First-principles data

## ordered MgSe0.75S0.25 in Pmn21, electrons
r²SCAN + SOC results
maximum PF/τ at room temperature: 2.0 ×10¹⁰ W/(m K² s)
maximum PF/τ at 600 K: 5.4 ×10¹⁰ W/(m K² s)
maximum PF/τ at 900 K: 9.8 ×10¹⁰ W/(m K² s)